Compound; System; Theory; d(Co–C) for the bond broken by the reaction [Å]; MBO of the Co–C bond that breaks in the reaction; Interatomic distance for the Si–Si bond that undergoes cleavage [Å]; Mayer bond order of the silicon–silicon bond that breaks during the reaction; Cobalt–silicon distance for the bond that the reaction forms [Å]; Bond order (Mayer) of the Co–Si bond formed on going from reactants to products
an intermediate of the gas-phase reaction CoCp2 + Si(OH)3(Si(OH)3) → Co(Si(OH)3)Cp + Si(OH)3(cyclo[CHCHCHCHCH]); "doublet, whose only reacting bonds are the old Co-C and the new Co-Si; second reactant: a molecular model of an oxygen vacancy, which is an Si-Si bond; surface modeled: silica"; ωB97X-D3(BJ); 2.04; 1.40; 2.90; 0.14; 2.23; 0.79